Computed values

Compound, Symmetry, Case, Theory, Enthalpy relative to the fluorite structure [meV/atom]
anatase TiO2, No. 141, under an applied pressure of 6 GPa, SevenNet-0+D3(BJ) (machine-learned potential), -71.93